First-principles data

Calculations on 193Ir Mössbauer spectroscopy of BaIrSn₂Ge (I4mm) with r²SCAN yield a chemical isomer shift of Ir relative to iridium metal of -0.16 mm/s. Calculations on CuTaF₆ (C2/m) with r²SCAN+rVV10 yield an average volume per atom of 13.4 Å^3/atom. Calculations on CuTi₂O₂(PO₄)₂ (P2₁/c) with r²SCAN shifted to the HSE06 gap yield a direct optical absorption onset E_onset at 1 μm⁻¹ of 4.12 eV, a calculated optical absorption onset relative to E_g of 0.09 eV, a direct optical absorption onset E_onset at 10 μm⁻¹ of 5.43 eV, a coefficient of direct absorption for 589 nm light of 0.00 per μm and an ideal solar cell efficiency for a 0.5 μm thick absorber with direct absorption only of 0.0 %. Calculations on LaIn₂Bi₃ (Cmmm) with r²SCAN+rVV10 yield a ħω_p of 3.19 eV, a Fermi velocity v_F (rms) of 5.49 ×10⁵ m/s, a λ × ρ_0 of 28.8 ×10⁻¹⁶ Ω m², a lowest plasma frequency ω_p of 2.69 eV, a highest plasma frequency ω_p in any direction of 3.53 eV and a ρλ along the most favorable axis of 23.8 ×10⁻¹⁶ Ω m². With r²SCAN, we obtain for NaPbB₅O₉ (P2₁/c) a shortest B–O distance of 1.33 angstrom, a shortest Pb–O distance of 2.22 angstrom and a shortest Na–O distance of 2.38 angstrom. Calculations on YbHfO₃ (Pnma) with r²SCAN yield a formation energy per atom of -3.61 eV/atom. With r²SCAN+rVV10, we obtain for CsLaSeS (R3m) a magnitude of C_Q(S) of 0.196 MHz and a maximum sulfur nuclear quadrupole resonance (NQR) frequency of 0.098 MHz. Calculations on Zr₂Ni₃Si₄ (Cmce) with r²SCAN yield a formation energy per atom of -0.81 eV/atom. Calculations on Dy2OSeF2 (P63/m) with r²SCAN yield an average net Bader charge per Dy atom of 2.18 e, an average net Bader charge per O atom of -1.39 e, an average net Bader charge per Se atom of -1.32 e and an average net Bader charge per F atom of -0.82 e. With r²SCAN, we obtain for Ta2Nb5Al (I4/mmm) a Ta 5d orbital occupancy per atom of 3.9, an occupied Ta 5d band center relative to the Fermi level of -1.78 eV, a Nb 4d orbital occupancy per atom of 4.3, an occupied Nb 4d band center relative to the Fermi level of -1.77 eV, an Al 3p orbital occupancy per atom of 2.3 and an occupied Al 3p band center relative to the Fermi level of -2.53 eV. Calculations on Tl₂HgMnCl₆ (C2/m) with r²SCAN+U+rVV10 yield a DOS effective mass m_d* of the conduction band of 0.61 m0, an effective DOS N_c (T = 300 K) of 1.2e+19 cm^-3, an energy of the next same-spin conduction band above the lowest conduction band of 0.81 eV, a m_h of 0.73 m0, an effective hole mass for density of states calculations of 1.6 m0 and a N_V (300 K) of 5.2e+19 cm^-3. With r²SCAN+U, we obtain for Na₃NpF₇ (Cm) an E above hull of 32 meV per atom and a calculated density of 4.41 g/cc.